{"formula": "potassium nitrite (KNO2)", "sg": "#8", "xc": "r2SCAN meta-GGA", "ΔH_f [eV per atom]": -0.99, "measured": "formation enthalpy = -370.2 kJ/mol, or -0.9592 eV/atom (monoclinic, 298 K)"}